DFT results

Ca6Ag5Ge (Cmmm) / r2SCAN / interband ε2 (0.5 eV): 48 / interband ε2 (0.75 eV): 57 / interband ε2 (1 eV): 41 / interband ε2 (1.25 eV): 24 / interband ε2 (1.5 eV): 13 / interband ε2 (2 eV): 7.4
ordered Mo3Ge0.5Si0.5 (#200) / r2SCAN / interband ε2 (0.5 eV): 83 / interband ε2 (0.75 eV): 40 / interband ε2 (1 eV): 34 / interband ε2 (1.25 eV): 29 / interband ε2 (1.5 eV): 27 / interband ε2 (2 eV): 32
Y8As4PSe3 (#166) / r2SCAN / interband ε2 (3 eV): 8.3 / interband ε2 (5 eV): 8.9
Nb2WCr (#123) / r2SCAN / interband ε2 (3 eV): 23 / interband ε2 (5 eV): 16